First-principles data

1. MoPd3Cu2 in P4/mmm: DFT-r2SCAN mean atoms-in-molecules (AIM) basin volume for Mo 13.8 Å3, mean atoms-in-molecules (AIM) basin volume for Pd 15.6 Å3, mean atoms-in-molecules (AIM) basin volume for Cu 11.2 Å3